| Crystal | Symmetry | Case | Functional | Remark | Result |
|---|---|---|---|---|---|
| MgAg$_2$TeSe$_4$ | Imma | neutral Mg vacancy, 32-atom cell | DFT-HSE06 | - | density of states within about 0.4 eV of the Fermi energy 0.161 states/eV per atom |
| CaY3 | P63/mmc | (10-11) surface, 8.5 Å film | DFT-HSE06 | - | E$_{vac}$ − E$_F$ 3.0 eV |
| ordered Sn$_{0.25}$Ge$_{0.75}$S$_{0.5}$Se$_{0.5}$ | R3m | (11$\bar{2}$0) surface, 5.9 Å film | DFT-HSE06 | - | conduction band minimum below the vacuum level 4.0 eV |
| ordered In$_{0.75}$Al$_{0.25}$P$_{0.5}$Sb$_{0.25}$As$_{0.25}$ | Cm | - | DFT-r2SCAN | - | volume per atom 27 Å³/atom |
| orthorhombic beryllium silicon nitride | - | Nb replacing Si, 1 in 8 | DFT-HSE06 | - | calculated maximum gap around the Fermi energy 2.862 eV; calculated electronic gap between occupied and empty levels 1.716 eV; total spin magnetic moment of the cell 1 μ_B |
| La$_2$GeMoO$_8$ | I$\bar{4}$ | - | DFT-HSE06 | - | calculated maximum gap around the Fermi energy 3.917 eV; calculated electronic gap between occupied and empty levels 3.917 eV |
| CsSc$_3$Cu$_2$Te$_6$ | C2/m | neutral antisite Cu on the Sc sublattice (6-fold site), 36-atom cell | DFT-r2SCAN | - | avg. 1NN radial relaxation around the defect (+ outward, − inward) -0.071 Å; max. displacement of host atoms 0.165 Å |
| LaY$_4$P$_5$ | Immm | (100) surface, 8.0 Å film | DFT-HSE06 | - | conduction band minimum below the vacuum level 3.5 eV |
| ordered In$_{1.5}$Ga$_{1.5}$N$_2$As | P3m1 | Sn replacing Ga (site 2 of 3), 1 in 9 | DFT-PBEsol | - | substitution energy 0.6 eV |
| Sn$_3$PtS$_6$Te$_2$ | Cm | - | DFT-PBEsol | - | calculated electronic gap between occupied and empty levels 0.103 eV |
| TaV$_2$Fe$_3$ | P4/mmm | - | DFT-PBEsol | - | density of states within about 0.2 eV of the Fermi energy 0.837 states/eV per atom; Hill-averaged shear modulus G$_H$ 102.3 GPa; Hill Young's modulus E$_H$ 270.8 GPa; elastic modulus C$_{11}$ 445.7 GPa; elastic modulus C$_{12}$ 159.4 GPa; elastic modulus C$_{13}$ 166.7 GPa |
| chalcopyrite AGS | I$\bar{4}$2d | (110) surface, 12.0 Å film | DFT-r2SCAN | doubtful: it includes the strain energy of another functional's geometry | surface energy σ 0.4 J/m2 |
| YCoAl$_2$ | - | (001) thin film, about 14 Å thick, with Ga for the outermost Al | DFT-HSE06 | - | density of states within about 0.2 eV of the Fermi energy 0.437 states/eV per atom |
| HfZrMoN$_3$ | P$\bar{6}$m2 | Ta replacing Zr (site 1 of 2), 1 in 8 | BEEF-vdW | - | density of states within about 0.4 eV of the Fermi energy 0.529 states/eV per atom |
| CaIrSn | P-62m | (10-10) surface, 18.6 Å film | DFT-HSE06 | doubtful: it includes the strain energy of another functional's geometry | surface energy σ 1.1 J/m2 |
| Ag$_3$PSe$_4$ | Pmn2$_1$ | Sn replacing Ag (site 1 of 2), 1 in 12 | DFT-r2SCAN | - | average distance from the impurity site to the 6 nearest atoms 3.003 Å; change in average atomic volume 2.370 % |
| scandium oxychloride | Pmmn | two-dimensional structure, 2 layers | HSE06+D3 | - | m$_e$* 1.21 m0 |
| ordered LaP$_{0.5}$As$_{0.5}$ | P4/mmm | - | PET-OMat-S (machine-learned potential) | - | elastic modulus C$_{44}$ 27.54 GPa; Poisson's ratio (Voigt–Reuss–Hill average) 0.263; aggregate compressional wave velocity V$_P$ 4.631 km/s; transverse elastic wave velocity in the polycrystal 2.628 km/s; elastic Debye temperature θ$_D$ 284.1 K |
| Pt$_2$Bi$_3$Te | P$\bar{3}$ | Sb replacing Bi, 1 in 18 | HISS | - | density of states within about 0.4 eV of the Fermi energy 0.363 states/eV per atom |
| Al3NP2 | P3m1 | neutral Al vacancy (site 6 of 6), 48-atom cell, from the pure elements | PET-OMat-S (machine-learned potential) | - | defect formation enthalpy ΔH$_f$ 5.1 eV |
| Cs2Hg2Br2ICl3 | Pm | - | DFT-r2SCAN | doubtful | directional harmonic mean hole mass ⟨1/m$_h$*⟩⁻¹ 1.711 m0 |
| CoPd2Ni5 | Immm | - | DFT-PBEsol | - | volume per atom 12 Å³/atom |
| TiTaGe | P31m | neutral Ge vacancy (9-fold site), 27-atom cell, from the pure elements | OFR2 | doubtful: it includes the strain energy of another functional's geometry | defect formation enthalpy ΔH$_f$ 3.0 eV |
| SrAlNbO5 | C2/c | Ti substituting for Nb, 1 in 4 | DFT-r2SCAN | - | total spin magnetic moment of the cell 1 μ_B; highest spin magnetic moment among all atomic sites 0.184 μ_B |
| rock-salt indium monoselenide | - | Hf replacing In, 1 in 16 | DFT-PBEsol | - | density of states within about 0.4 eV of the Fermi energy 0.425 states/eV per atom |
| Mg$_3$InO | Pm$\bar{3}$m | - | SevenNet-0 (machine-learned potential) | - | formation energy -0.9 eV/atom |
| MgScZr2 | - | (110) film, about 9 Å thick, with Zn for the outermost Mg | HISS+SOC | - | E$_{vac}$ − E$_F$ 3.3 eV |
| Y2LuAlO6 | R-3 | neutral H interstitial, 30-atom cell | TASK | - | calculated maximum gap around the Fermi energy 4.549 eV; calculated electronic gap between occupied and empty levels 1.409 eV |
| Cd5SSe4 | I-4m2 | (100) surface, 8.5 Å film | SCAN+rVV10 | doubtful: it includes the strain energy of another functional's geometry | surface energy σ 0.5 J/m2 |
| CoNi$_2$Cu | R$\bar{3}$m | - | DFT-HSE06 | doubtful: the run may have ended in a false, metastable or unconverged electronic or spin state | net magnetic moment μ 0.9 μ_B/atom |
| beta-ditantalum nitride | - | Y replacing Ta, 1 in 18 | HSEsol | - | density of states within about 0.4 eV of the Fermi energy 0.222 states/eV per atom |
| Mg$_3$La | P6$_3$/mmc | (0001) surface, 10.5 Å film | DFT-r2SCAN | - | E$_{vac}$ − E$_F$ 3.3 eV |